Within r²SCAN + T-matrix, Cl_C in 4H-CSi in P63mc (4H, hexagonal C site, charge state +3) (remark: not checked against measurements; the defect's scattering is probably a little low; a charged defect's resonance can depend on the cell's size) is found to have a lowest phonon scattering resonance frequency (sharp or broad) from phase-shift analysis of 7.1 THz.